A nearest-neighbor Ga_Al–Mg_Al pair in corundum (Al2O3) (charge +2, spin 3/2, about C1 symmetry, nucleus: Ga with 6 O at 1.87 to 2.08 Å, part of the defect, 4.92 Å from the atom with the most spin) was studied in DD-PBE0 on HSE06 geometries (remark: the isotropic part lacks core polarization), where its Fermi contact term for ⁶⁹Ga equals -2.51 MHz and its dipolar hyperfine coupling T(⁶⁹Ga) (A∥ = A_iso + 2T) equals 0.29 MHz.
Within r²SCAN+rVV10 on rescaled r²SCAN geometries, Br bound to the Al vacancy in Al3Ru2 (space group I4/mmm) (energetically preferred site on the Al sublattice) (remark: not checked against measurements; the small cell strains the interstitial, raising its energy) is found to have a log₁₀ cv for 50% Br trapping at 100 °C (cv in vacancies per host atom) of -84.4, a log₁₀ cv for 50% Br trapping at 400 °C (cv in vacancies per host atom) of -47.1 and a log₁₀ cv for 50% Br trapping at 800 °C (cv in vacancies per host atom) of -29.8.
Within PBEsol ΔSCF on r²SCAN+rVV10 geometries, a Cl atom (bonded to Si, and to Hf of the surface; Cl-Si 2.14 Å, Cl-surface Hf 2.96 Å) of intact adsorbed SiMeCl3 on OH-terminated m-HfO2(-111) (terminal OH: 2.3 nm⁻², bridging OH: 2.3 nm⁻²) (0.76 nm⁻² coverage) (remark: its lab check passed, but had no case like this; at best metastable, as a reacted form is lower) is found to have a Cl 2p3/2 core ionization energy (relative to the vacuum level of the surface with no adsorbate, calibrated using one experimental peak) of 204.88 eV.
a single Bi adatom on H-terminated Si(111) (one H per surface Si atom) was studied in rev-vdW-DF2 (remark: the same calculation in r2SCAN+rVV10 missed its lab check on metal adatoms; it has partly or wholly broken a bond of the surface), where its adsorption energy relative to the free atom (negative = bound) equals -1.311 eV.
Within LAK on r²SCAN geometries, an In atom (bonded to 6 O; 3.77 Å from the defect) at an O vacancy (charge +2; the missing O was bonded to 4 In; nearest metals In at 2.4 Å, In at 2.4 Å, In at 2.5 Å, In at 2.6 Å and Zn at 3.7 Å) in indium zinc oxide (amorphous, 5 In per 1 Zn) (remark: such values missed their lab check, which had only other elements; a learned potential made the glass; the sign means little, as η is near 1) is found to have a ¹¹⁵In quadrupolar coupling constant C_Q of 220 MHz.
Within DD-r²SCAN, a nearest-neighbor Hf_Si–O_i pair in beta-Si3N4 (ground-state structure at each charge state q) (remark: not checked against measurements) is found to have an algebraically smallest eigenvalue of Pij, the elastic dipole tensor, in the 0 charge state (positive if the crystal expands) of 17.4 eV, an intermediate eigenvalue of the elastic dipole tensor in charge state 0 (positive for lattice expansion) of 23.4 eV and a largest principal value of the elastic dipole tensor in charge state 0 (positive for lattice expansion) of 30.6 eV.
Within DD-r²SCAN, Pb_Cd in CdTe (total spin moment of 0 μB in the +2 charge state and 1 μB in the +1 charge state) is found to have a double donor level (+2/+1) above Ev of 0.11 eV and a double donor level (+2/+1) below Ec of 1.69 eV.
Within DD-PBE0 on HSE06 geometries, Cu on the B site in c-boron nitride (charge 0, spin 1, about C2v symmetry, nucleus: Cu with 4 N at 1.79 to 1.82 Å, part of the defect and with the most spin) (remark: not checked against measurements) is found to have a CQ(⁶³Cu) of -84.0 MHz.
V_OH defect (one H inside an O vacancy) in a-In-Sn-Zn-O with In:Sn:Zn = 4:1:1 (Fermi level at the CB minimum, reservoirs ½O2 and ½H2) was studied in DD-PBE0 (remark: a learned potential made the glass; not checked against measurements), where its standard deviation of the formation energy over sites, charge state +1 equals 0.42 eV.
Within HSE06, a V_As defect in the vicinity of the interface between Al2O3 and the In-terminated (001) surface of InAs (8.2 Å into the InAs from interface 2, the lower cation-terminated (001) face of InAs against Al2O3, at a site bonded to 4 In, Fermi level at the VBM of InAs, against grey As) (remark: one site in one model; a charge may be bound only by the small cell; not checked against measurements) is found to have a ΔEf, charge state -2 of 4.60 eV.
the gas-phase dissociation SiF2(OtBu) → SiF(OtBu) + F was studied in CCSD(T)//ωB97X-D3(BJ) (remark: not checked against measurements), where its D_0 equals 4.51 eV.
The etch step (*Ge)GeHF2 + H2O(g) → *GeH + GeHF2(OH)(g) (H2O breaking the last Ge-Ge back bond) on slab of Ge(111) whose top-layer atoms are each capped with one H (simulation box with 1.25 nm² in-plane area) was studied in r²SCAN+rVV10 (remark: this method missed its lab check on barriers), where its energy barrier from the adsorbed reactants to the transition state equals 1.82 eV, its ΔETS vs. isolated reactants equals 1.48 eV, its activation energy of the reverse reaction starting from the adsorbed products equals 1.40 eV and its maximum energy increase from any state to any later state along the reaction path, counting desorption equals 1.82 eV.
A nearest-neighbor N_O–V_O pair in bixbyite Y2O3 (+2 charge state, S = 1/2, symmetry close to C1) was studied in r²SCAN on HSE06 geometries, where its spin population summed over all N atoms equals 0.85 electrons, its spin population summed over all O atoms equals 0.12 electrons and its spin population summed over all Y atoms equals 0.03 electrons.
An O atom (bonded to 3 Zn; 3.54 Å from the defect) at an O vacancy holding one H (charge +1; as H on metal; the missing O was bonded to 1 Ga and 2 Zn; nearest metals Ga at 1.8 Å, Zn at 1.9 Å, Zn at 2.4 Å, Zn at 3.3 Å and Zn at 3.4 Å) in gallium zinc oxide (amorphous, 1 Ga per 2 Zn) was studied in HSE06 on r²SCAN geometries (remark: such values missed their lab check; a learned potential made the glass), where its ¹⁷O quadrupolar coupling constant C_Q equals 4.72 MHz.
The band of the antisymmetric C-H stretch of CH3 bonded to Al (2 modes per cell) at the reacting site before the step AlMe2* → AlMe* + Me* (earlier: AlMe3 monomer dissociates at its bond to Me) on clean (0001) surface of ruthenium (computational cell 1.0 nm² in area) was studied in PBEsol (remark: one Me had left the Al atom beforehand, which the equation doesn't show; other bonds also changed, which the equation doesn't show), where its mean length of the bonds involved in the stretch equals 1.103 Å.
gaseous Ir(NMe2) (name: (dimethylamido)iridium) was studied in G0W0@ωB97X-D3(BJ)//ωB97X-D3(BJ) (remark: not checked against measurements), where its ionization energy of occupied level 7, counted from the highest, degenerate levels grouped equals 9.2 eV, its ionization energy of occupied level 8, counted from the highest, degenerate levels grouped equals 9.3 eV, its ionization energy of occupied level 9, counted from the highest, degenerate levels grouped equals 10.9 eV, its ionization energy of occupied level 10, counted from the highest, degenerate levels grouped equals 12.8 eV, its ionization energy of occupied level 11, counted from the highest, degenerate levels grouped equals 13.5 eV and its ionization energy of occupied level 12, counted from the highest, degenerate levels grouped equals 14.1 eV.
Within r2SCAN, an O atom (bonded to 2 In and 1 Ga; to 3 In and 1 Ga without the defect; 2.56 Å from the defect) at an O vacancy (charge +2; the missing O was bonded to 3 In and 1 Ga; nearest metals Ga at 2.2 Å, In at 2.3 Å, In at 2.8 Å and Ga at 3.9 Å) in amorphous multicomponent oxide with In, Ga and Zn cations in a mole ratio of 10:1:1 (remark: such values missed their lab check; a learned potential made the glass; includes a lasting rearrangement of the glass) is found to have a ¹⁷O quadrupolar coupling constant C_Q of 5.13 MHz and an electric field gradient asymmetry parameter of 0.69.
Within r2SCAN, substitutional Si on the Co sublattice at the B20 CoSi(001)/bcc Ta(110) coincidence interface (substituting for Co 1.1 Å from the interface plane, one antisite atom per 1.15 nm², matched at 6:15 surface cells, rotated by 1°, Ta strained by 2.7% and -3.2%) (remark: not checked against measurements; an idealized interface, with no sites tried inside the Ta; r2SCAN probably overstates its magnetism; the host has moments that may be an artifact; the interface was relaxed in a higher electronic state) is found to have a segregation energy E_seg (zero: solute substituting in bulk CoSi, negative: bound) of -1.97 eV.
gaseous BMe2(OSiH3) (name: dimethyl(siloxy)borane) was studied in binary-encounter-Bethe (BEB) theory on G0W0 levels//ωB97X-D3(BJ) (remark: not checked against measurements), where its total electron impact ionisation cross-section at 100 eV equals 13.5 Å², its total electron impact ionisation cross-section at 200 eV equals 10.6 Å², its total electron impact ionisation cross-section at 500 eV equals 6.18 Å² and its total electron impact ionisation cross-section at 1000 eV equals 3.74 Å².
Within r2SCAN, an O atom (bonded to 4 In; 3.91 Å from the defect) at an O vacancy (charge +2; the missing O was bonded to 3 In; nearest metals In at 2.3 Å, In at 2.3 Å, In at 2.4 Å, Zn at 3.1 Å and In at 3.6 Å) in amorphous In-Zn oxide (In:Zn = 2:1) (remark: such values missed their lab check; a learned potential made the glass) is found to have a ¹⁷O quadrupolar coupling constant C_Q of -2.18 MHz and an electric field gradient asymmetry parameter of 0.41.
Within TASK on r²SCAN geometries, heavily doped ZnTe (F-43m) with 1.56% substitution of Te by Br ([Br] = 2.8×10²⁰ cm⁻³) (non-SOC calculation, ordered array of charge-neutral dopants, undoped r2SCAN+rVV10 cell parameters) (remark: the same calculation in HSE06 missed its lab check) is found to have a computed energy gap change of the dopant-free host with an equal number of excess electrons in a homogeneous neutralizing background of -0.006 eV.
Within rev-vdW-DF2, the band of the wag of CH2 bonded to two C (mixed with the wag of CH2 bonded to C and N; 2 modes per cell) at the reacting site after the step O-H* + SiMe3(NC4H8) → O-SiMe2(NC4H8)* + CH4 on a-SiO2 surface at a coverage of 4.1 OH/nm² (computational cell 1.5 nm² in area) (remark: such values missed their lab check in r2SCAN+rVV10; one small patch, and a learned potential made the glass; the product may have lower forms) is found to have an intensity-weighted centroid of the harmonic frequencies of 1291 cm^-1.
The ligand transfer F* + AlCl(CH3)2 → CH3* + AlFCl(CH3), which hands CH3 to a top Al atom (originally bonded to 6 F; already with 1 CH3 in place of as many F) on (01-12) surface of α-AlF3 at its hexacoordinate site (periodic surface cell, 1.92 nm² in area) was studied in r²SCAN+rVV10 (remark: the product has a lower form), where its difference in zero-point vibrational energy between the separated products and the separated reactants equals 0.00 eV.
the aqueous scission of the silicon–oxygen bond in Si(OH)2F-OSiH3 (a molecular model for SiO2) by H3PO4 in the presence of H3O⁺ (3 additional explicit water molecules, 1 M preassociated etchant, alternative associative pathway, not the lowest path found) was studied in PBE0-D3(BJ)/SMD//B3LYP-D4 (remark: this method missed its lab check), where its maximum Gibbs energy rise from the reactants or any minimum to a later transition state at 25 °C equals 70.9 kJ mol⁻¹.